Formula  Space group  System  Functional  Remark  Result
amorphous gallium-zinc oxide (2:1 Ga:Zn)  -  Ga atom (bonded to 5 O; to 4 O without the defect; 3.91 Å from the defect) at an O vacancy holding two H (charge 0; as two H on metals; the missing O was bonded to 2 Ga and 2 Zn; nearest metals Ga at 2.2 Å, Ga at 2.4 Å, Zn at 2.5 Å, Zn at 2.6 Å and Ga at 3.6 Å)  r²SCAN  not checked against measurements; a learned potential made the glass; with the core hole its sign may differ  initial-state Ga 1s core-level binding energy shift relative to the Ga average in the defect-free film 0.34 eV; defect-induced initial-state shift in the Ga 1s binding energy of the same atom -0.23 eV
β-Si3N4(0001) with 6.0 NH2 and 6.0 NH per nm²  -  band of the symmetric N-H stretch of weakly hydrogen-bonded NH2 bonded to Si (2 modes per cell) at the reacting site after the step N-H* + HfI4 → N-HfI3* + HI, 1.5 nm² cell  r2SCAN+rVV10  such values missed their lab check in r2SCAN+rVV10; the product may have lower forms; rough for a hydrogen-bonded group  ν_anh (Morse estimate) 3286 cm⁻¹
amorphous In-Ga-Zn oxide (In:Ga:Zn = 2:1:3)  -  Zn atom (bonded to 4 O; 3.85 Å from the defect) at interstitial H (charge -1; as H on metal; nearest metals Ga at 1.6 Å, In at 2.1 Å, In at 2.9 Å, Zn at 3.4 Å and Ga at 3.7 Å)  r²SCAN  such values missed their lab check; a learned potential made the glass; usually not the lowest form at this charge; includes a lasting rearrangement of the glass  ⁶⁷Zn quadrupolar coupling constant C_Q 21.3 MHz; η (EFG) 0.30
a free-standing (100) film of 6 cation layers cut from polar orthorhombic (Pca21) HfO2  -  polar axis c, 1×2 cell, bare, doped with 1 N for O and 1 F for O per 51 Å² cell, dopants in the middle layers  r2SCAN+rVV10  not checked against measurements; the doped film is only metastable  solution energy of N taking up HF and NH3 and giving off H2O 2.058 eV per N; absolute difference in vacuum-level step between the doped and undoped films 0.11 eV
quartz (SiO2)  P3_221, No. 154  defect pair of Sn on the Si site and a missing Si atom, net spin 0 μB at charge -2 and 1 μB at charge -3  DD-r2SCAN  the same atoms are lower as another defect; a lower electronic state was found; it has rearranged away from the named sites; one charge is never the lowest (negative U); an unsure charge correction; one vibration describes it poorly; such barriers missed their lab check, and real ones can be far lower  classical electron-capture energy barrier from the crossing of the configuration-coordinate curves, initial charge -2 1.00 eV
gas-phase oxidative addition of SiH2Cl2 to NiCl2 to form Ni(SiH2Cl)Cl3  -  -  ωB97X-D3(BJ)  a species has a lower, rearranged form; an atom bridges the metal and another atom in the product; a species is a high-lying quintet, not what would really form  Hirshfeld charge at the Ni center of the product 0.31 e
H3PO4-mediated Si–O bond scission in the SiO2 model cluster Si(OSiH3)2(OCH3)-OSiH3 in water  -  3 further explicit waters, etchant at 1 mol/L, associative path  ωB97M-V/SMD//B3LYP-D4  this method missed its lab check; the change with temperature is unreliable; a lower path may exist  Gibbs energy of activation at 80 °C taken as the largest increase from the reactants or any preceding minimum 83.8 kJ mol⁻¹; common logarithm of the transition-state theory (TST) rate per bond per second in 1 molar etchant at 80 °C 0.5; Gibbs energy of activation at 160 °C taken as the largest increase from the reactants or any preceding minimum 101.0 kJ mol⁻¹; common logarithm of the transition-state theory (TST) rate per bond per second in 1 molar etchant at 160 °C 0.8
polar orthorhombic (Pca21) Hf0.25Zr0.75O2 with Ti on 6.25% of the cation sites  -  stress-free, one quasi-random Zr23Hf7Ti2O64 cell, lowest unconstrained path found for polarization reversal in 32 formula units  DFT-LDA  not checked against measurements; may be too low; the saddle is unconfirmed  polarization switching barrier 37.1 meV per formula unit
an extra Ag atom in organosilicate glass (SiCOH) with one methyl group to three Si  -  Fermi level at mid-gap  r²SCAN  not checked against measurements; the glass is a bond-switching model  thermodynamically stable charge state 1 e
clean silicon (111) surface with its 2×2 adatom–rest-atom reconstruction  -  surface Si atom (bonded to 3 Si, and to Cl of the adsorbate; 0.2 Å above the adsorbate-free surface's top heavy atom) beside reacted SiH2Cl2 (split into ClH2Si (on Si) and Cl (on Si)), coverage 0.65 per nm²  r2SCAN on r2SCAN+rVV10 geometries  the real surface's full reconstruction is left out; other products may be lower  Si Bader charge (ground state) 0.72 e; Bader charge of Si with the core hole (hole charge included) -0.19 e
(0001)-oriented α-Al2O3 with its surface hydroxylated to 15.3 bridging OH per nm²  -  O atom (in a molecule with no bond to the surface; bonded to C and Si; accepting 2 H bonds from O) of intact adsorbed SiMe3(OMe), coverage 0.73 per nm²  HSE06 ΔSCF on r2SCAN+rVV10 geometries  not checked against measurements  core-level O 1s binding-energy shift (relative to O bonded to C and Si in gaseous SiMe3(OMe)) -0.59 eV
initially bare CoSi2(111), ending in a Si-Co-Si trilayer, after adsorbing 16.4 N per nm²  -  reaction N(g) → N(surface), 1.10 nm² cell  RPBE//r2SCAN+rVV10  not checked against measurements; a rebuilt layer, which a real surface needn't reach; r2SCAN+rVV10's magnetism here may be an artefact  mean energy of reaction for building up this coverage from zero -5.81 eV
aqueous oxidation of the Si-Si bond of Si(OH)3-SiH2BH3⁻ (a cluster model of boron-doped silicon) by HO2⁻  -  3 further explicit waters, etchant at 1 mol/L, multistep oxidation  B3LYP-D4/C-PCM  this method missed its lab check; continuum solvation is poor at so high a charge  free energy difference at 25 °C between the two points that fix the ωB97M-V barrier (upper minus lower) 45.5 kJ mol⁻¹
MgZnSe2  P-4m2  Ga on Mg's site, an ordered alloy  DD-RSH-CAM  a lower state may be missing; a further charge may be stable; this method missed its lab check  maximum stable charge state 1 e; lowest stable charge state q -1 e
Ti(CH3)Cl3 on CH3CH(CH2)CH3-covered, Al-terminated Al3Ti(110) (CH3CH(CH2)CH3 coverage 3.6 nm⁻²)  -  1.4 nm² cell  optB88-vdW//rev-vdW-DF2  the same calculation in rev-vdW-DF2 missed its lab check on clean surfaces; it binds differently on the clean surface  adsorption energy relative to that on the clean surface (positive = destabilized) 1.48 eV
AlN (wurtzite), Mg content 8.33% and Si content 8.33% of cation sites  -  (0001) film at 0% biaxial strain, one quasi-random Al40Mg4Si4N48 cell, uniform polarization reversal through the layered hexagonal structure  HSE06 on r2SCAN+rVV10 geometries  -  calculated band gap Eg (at the transition state) 4.57 eV